compound	symmetry	case	method	remark	result
MoS2-on-WS2-on-MoS2 trilayer whose bottom, middle and top layers occupy AbA, BcB and CaC sites	-	atomic planes listed from the bottom, A/B/C for anions, layers strained to share one in-plane unit cell	optB86b-vdW	not checked against measurements	perpendicular separation of neighbouring atomic planes across the gap between layers 1 and 2 from the bottom 3.056 Å; perpendicular separation of neighbouring atomic planes across the gap between layers 2 and 3 from the bottom 3.053 Å
gas-phase reaction Rh(EtCp)(chd) → Rh(cyclo[CH2CHCHCHCHCH]) + cyclo[C(CH2CH3)CHCH2CHCH]	-	chd: 1,3-cyclohexadiene	ωB97M(2)//PBE0-D3(BJ)	the same calculation in ωB97M-V missed its lab check on main-group barriers; the saddle lies below the separated products; a bond opens before this saddle, over an unknown barrier	ΔH‡_298 (single step) 309.1 kJ mol⁻¹
NH3 on the clean bixbyite Y2O3(111) surface	-	molecularly adsorbed at 0.52 per nm²	r2SCAN+rVV10	-	deformation energy of the substrate 0.06 eV; adsorbate strain energy (distortion/interaction analysis) 0.01 eV; adsorbate-slab interaction energy, excluding deformation energies -1.06 eV; E_ads,nl (nonlocal dispersion part of the adsorption energy) -0.11 eV; change in zero-point energy upon adsorption 0.08 eV; highest adsorbate harmonic frequency 3585 cm⁻¹
amorphous In-Ga oxide (In:Ga = 3:1)	-	O atom (bonded to 2 In and 1 Ga; 3.97 Å from the defect) at interstitial H (charge -1; as H on metal; nearest metals In at 1.8 Å, In at 2.1 Å, In at 3.1 Å, In at 3.5 Å and In at 3.7 Å)	r2SCAN meta-GGA	not checked against measurements; a learned potential made the glass; usually not the lowest form at this charge; without the cell's charged background, about 0.2 eV higher per unit of positive charge; with the core hole its sign may differ	initial-state O 1s binding energy relative to the average for oxygen in the defect-free film -0.17 eV; initial-state contribution to the O 1s binding energy shift, referenced to the same atom with no defect present -0.01 eV
amorphous InGaZnO4 quenched at 270 K/ps	-	O atom (bonded to 2 Ga and 2 Zn at 1.90 to 2.10 Å), sample 8, generated by quenching, no defect introduced	HSE06 on r2SCAN geometries	such values missed their lab check; a learned potential made the glass	NQCC C_Q for ¹⁷O -2.19 MHz
one Ni atom on a free-standing pristine ZrS2 monolayer with the octahedral 1T structure	-	-	RPBE on r2SCAN+rVV10 geometries	not checked against measurements	trans-sheet penetration energy barrier measured from the as-landed position 2.35 eV
electron-impact ion-pair formation from gas-phase Rh(SiH3)(CO)2 producing Rh(CO)2⁻ and SiH3⁺	-	-	r2SCAN-D4//ωB97X-D3(BJ)	not checked against measurements	thermodynamic threshold energy at 0 K 8.89 eV
cluster of 4 Zn atoms on W(110)	-	unreacted with the surface	r2SCAN+rVV10	this method missed its lab check	energy of the heaped or upright form less the flat-lying form 1.26 eV
quartz (SiO2)	P3_221, No. 154	Au incorporated on the Si sublattice, charge +1, spin 1, about C1 symmetry, nucleus: O with 1 Si at 1.65 Å and 1 Au at 1.87 Å, 1.87 Å from the atom with the most spin, the lower in isotropic coupling's size of 2 such	PBEsol on HSE06 geometries	-	¹⁷O isotropic hyperfine coupling constant -5.58 MHz; anisotropic ¹⁷O hyperfine coupling constant b (A∥ = a + 2b) -21.4 MHz; nuclear quadrupole coupling constant of ¹⁷O 6.63 MHz; spin-up minus spin-down electron count in the atom's Voronoi cell 0.290 electrons
hydroxylated α-Al2O3(0001), with 15.3 bridging OH per nm²	-	Al atom (bonded to H and 2 C, and to O of the surface) of intact adsorbed AlHMe2, coverage 0.73 per nm²	HSE06 ΔSCF on r2SCAN+rVV10 geometries	not checked against measurements	core-level Al 2p3/2 binding-energy shift (relative to Al bonded to H and 2 C in gaseous AlHMe2) -2.75 eV
monoclinic HfO2(-111) after chlorination, carrying 2.3 terminal Cl/nm² and 6.9 bridging Cl/nm²	-	etch step *HfCl3 + HF(g) → *HfCl3-F + H (on 1 O) (HF splitting its H-F bond), cell area 1.31 nm²	rev-vdW-DF2//r2SCAN+rVV10	not checked against measurements; includes the strain of a crowded layer	adsorption energy of the reactant in the initial state, negative when bound -0.32 eV; product energy with respect to the separated reactants 0.41 eV; E_product − E_reactants for the same dissociation (reactants separated, product the lowest in energy found and possibly bonded otherwise than written) -0.28 eV
ilmenite phase of SmAlO3	-	space group R-3, zero stress	HSE06 on r2SCAN+rVV10 geometries	not checked against measurements; the ilmenite-type cell's phonons weren't tested; 4f levels left out	computed bandgap 6.0 eV
isolated neutral Xe–Pt atom pair	-	lowest electronic state found, unrestricted calculation	scalar-relativistic r2SCAN	-	⟨S**2⟩ at r = 0.9 Å 2.00; ⟨S**2⟩ at r = 1 Å 0.00; ⟨S**2⟩ at r = 1.1 Å 0.00; ⟨S**2⟩ at r = 1.2 Å 0.00; ⟨S**2⟩ at r = 1.3 Å 0.00; ⟨S**2⟩ at r = 1.4 Å 0.00
Mo3Al	Pm-3n, No. 223	atomic site-swapping disorder, direction-averaged, atomic motion neglected, long-range order 0.00, ordered limit 1, random limit 0	LDA + Kubo-Greenwood on PBEsol geometries	not checked against measurements	residual electrical resistivity 104 μΩ-cm
[Zn(C6H5N3)(H2O)5]2+ in water	-	octahedral, singlet, ligand bound by 1 ring N, protonated at ring N; ligand, in any protonation state: benzotriazole	ωB97M-V/SMD//B3LYP-D4 with no outer waters	-	Zn IAO atomic charge 1.56 e; intrinsic atomic orbital charge on the benzotriazole ligand 0.11 e; mean IAO partial charge on the H₂O ligands 0.06 e; IAO charge on the most positive H 0.435 e
H2 on Ir(111) in the presence of preadsorbed EtCp (1.2 ligands/nm²)	-	A = 1.61 nm²	optB88-vdW//rev-vdW-DF2	the same calculation in rev-vdW-DF2 missed its lab check on clean surfaces; the clean surface's cell may differ in width	ΔΔE_ads vs. clean surface (positive = weaker binding) -0.05 eV
Si(100)-(2×1) with 0.5 ML NH2 and 0.5 ML H (one of each on every dimer, NH2 all on one side of the row)	-	band of the wag of NH2 bonded to Si (mixed with the Si-N stretch of NH2 bonded to Si; 3 modes per cell) at the reacting site before the step N-H* + SiMe3(NMe2) → N-SiMe3* + HNMe2, simulation cell of 1.2 nm²	rev-vdW-DF2	less sure, as it couples to atoms that were held	intensity-weighted centroid of the harmonic frequencies 518 cm⁻¹
gas-phase dissociation SiH(OMe)3 → SiH(OMe)2 + OCH3	-	-	B2GP-PLYP-D3(BJ)//ωB97X-D3(BJ)	not checked against measurements	0 K bond dissociation energy 5.19 eV
Cu(111) (clean surface)	-	reaction Hf(NEtMe)4 → C12H31HfN4* + H* (by C-H scission; Hf(NEtMe)4 = tetrakis(ethylmethylamido)hafnium) at a full inhibitor layer of 3-hexyne (bound by hexyne → C6H9* + ½ H2; 2.7 per nm²), less one molecule per cell,, in-plane cell area 1.48 nm², pressure of the gas 10 Pa	transition-state theory on rev-vdW-DF2//r2SCAN+rVV10	not checked against measurements; the inhibitors move aside, over an unknown barrier; with estimated vibrations	activation energy of the reaction from the adsorbed state, from the local Arrhenius slope at 250 °C 1.12 eV; log10 of the surface reaction rate constant relative to the adsorbed state, k in s⁻¹, T = 250 °C 1.6; log10 of the fraction of impinging molecules that react at 250 °C -11.1
amorphous oxide with a metal composition of In:Ga:Zn = 2:1:1	-	O atom (bonded to 1 In, 1 Ga and 1 Zn; 3.92 Å from the defect) at an O vacancy (charge 0; the missing O was bonded to 3 In and 1 Ga; nearest metals In at 1.5 Å, In at 1.9 Å, Ga at 2.4 Å, In at 2.8 Å and Zn at 3.2 Å)	r2SCAN meta-GGA	not checked against measurements; a learned potential made the glass; includes a lasting rearrangement of the glass; with the core hole its sign may differ	initial-state O 1s binding energy relative to the average for oxygen in the defect-free film 0.13 eV; initial-state contribution to the O 1s binding energy shift, referenced to the same atom with no defect present 0.07 eV
amorphous silicon oxyfluoride (SiOF) whose F atomic fraction is 7% (represented by Si36F8O68)	-	one H2O molecule, activated complex at the bottleneck of one simulation box, ring composition Si10O10, nearest atom of the unperturbed glass 2.37 Å from the center, minimum guest–host separation r(H···F) = 1.80 Å	r2SCAN+rVV10	the glass is a bond-switching model	harmonic wavenumber ν̃ of the highest-frequency guest mode in a rigid glass matrix 3870 cm⁻¹; harmonic vibrational frequency of the guest's 2nd highest mode with the glass atoms frozen 3780 cm⁻¹; 3rd highest guest harmonic frequency in the frozen-host approximation 1620 cm⁻¹; 4th highest harmonic normal-mode frequency of the gas species with the glass network fixed 330 cm⁻¹; 5th highest harmonic normal-mode frequency of the gas species with the glass network fixed 300 cm⁻¹; 6th highest harmonic normal-mode frequency of the gas species with the glass network fixed 220 cm⁻¹
reaction Mo(CH2CHCHCH2)3(g) + 8 O2(g) → Mo(s) + CH2CHCHCH2(g) + 8 CO2(g) + 6 H2(g)	-	-	optB88-vdW//rev-vdW-DF2	this method missed its lab check, putting depositions too far uphill	ZPE-uncorrected reaction energy (electronic energies only) -32.26 eV; Gibbs reaction energy at 200 °C, all gases at 1 bar each -36.72 eV; Gibbs reaction energy at 300 °C, all gases at 1 bar each -37.47 eV; Gibbs reaction energy at 400 °C, all gases at 1 bar each -38.24 eV
the reaction CH3CH* → CH3C* + H* on Si-terminated CoSi2(111)	-	-	rev-vdW-DF2	not checked against measurements	reaction energy with each species adsorbed separately 0.67 eV
transfer of HfCl4 from the crystal to the gas phase	-	chain structure, P2/c, Z = 2 (primitive cell)	rev-vdW-DF2	this method missed its lab check on differences between like compounds; this functional's sublimation energies depend on the pseudopotentials	sublimation energy at 0 K without ZPE 101.2 kJ mol⁻¹; ΔH_sub(298 K) 96.4 kJ mol⁻¹